## Mg2Zn2S3Se [No. 156]
PBEsol results
direction-averaged hole mass m_h (harmonic mean): 0.415 m_e

## LaCuTi2O6 [No. 123]
PBEsol results
remark: doubtful
direction-averaged hole mass m_h (harmonic mean): 3.661 m_e